DFT results

the gas-phase dissociative electron attachment e⁻ + SiH(vinyl) → Si(vinyl) + H⁻ was studied in ωB97M-V//ωB97X-D3(BJ) (remark: not checked against measurements), where its thermochemical threshold Eth(0 K) equals 2.48 eV.